* RbCrTe2O8 (space group P-3): PET-OMat-S (machine-learned potential) shear modulus (Hill average) 14.14 GPa, Young's modulus (Hill average) 33.91 GPa, elastic constant C11 51.71 GPa, elastic constant C12 9.32 GPa, elastic constant C13 11.66 GPa, elastic constant C33 18.62 GPa
* NbWCr2 (space group #225): r2SCAN meta-GGA lattice constant a 6.089 Å, density 11.20 g/cm³, mean distance to the nearest neighbour 2.637 Å